DFT results

Formula & Case & Method & Remark & ¹⁷O quadrupole coupling constant (C_Q) [MHz] & EFG asymmetry parameter η \\
\hline
amorphous form of InGaZnO$_{4}$ & O atom (bonded to 3 In; 3.17 Å from the defect) at an O vacancy holding two H (charge +2; as one H on metal and a hydroxyl; the missing O was bonded to 2 In and 1 Ga; nearest metals Ga at 1.8 Å, In at 2.1 Å, In at 3.0 Å, Ga at 3.7 Å and Ga at 3.7 Å) & DFT-r2SCAN & such values missed their lab check; a learned potential made the glass; the sign means little, as η is near 1 & 4.18 & 0.95 \\